With MACE-MPA-0 (machine-learned potential), we obtain for SnSeO₅ (C2/c) a volume of 15.2 Å³/atom.
With PBEsol, we obtain for CdLiRbS₂ (F222) a computed band gap of 1.93 eV.
With r2SCAN, we obtain for Hf3Ta4C7 (R-3m) a formation energy of -0.92 eV/atom.
Calculations on a neutral vacancy on the Ca sublattice in Ir₂CaSiGe (P4/nmm) (30-atom cell, from the pure elements) with r2SCAN yield a formation energy of 3.50 eV.
With HSE06, we obtain for Co₂BaF₆ (P3̄1m) a computed band gap of 5.07 eV.
With HSE06, we obtain for the (001) surface of Au4Cu2Zn3 (C2/m) (5.9 Å film) a computed band gap of 0.00 eV.
With r2SCAN, we obtain for the (101) surface of Ta2Al (I4/mcm) (5.9 Å film) a mean distance to the nearest neighbour of 2.651 Å, a distance between the film's outermost nuclei of 4.502 Å and a shortest distance between two atoms of 2.623 Å.
Calculations on the Bi₂SSe₂ (100) surface (Pnma) (11.5 Å film) with PBEsol yield an electron affinity of 4.34 eV.